First-principles data

compound & system & theory & transition-state C–F bond length for the bond being broken [Å] & absolute value of the transition-state imaginary frequency, frozen slab [cm-1] & transition-state net Bader charge of the adsorbate [e] & ΔZPE‡ (forward) [eV] \\
\hline
dissociation of adsorbed CF$_{4}$ into adsorbed CF$_{3}$ and F on Rh(111) & - & rev-vdW-DF2 & 2.33 & 123 & -0.51 & -0.10 \\
Ru(0001) surface reaction CF3COCHCOCF3(ad) → CF$_{2}$C(O)CHC(CF$_{3}$)O(ad) + F(ad) & hfac: hexafluoroacetylacetonate & rev-vdW-DF2 & 2.03 & 221 & -1.63 & -0.06 \\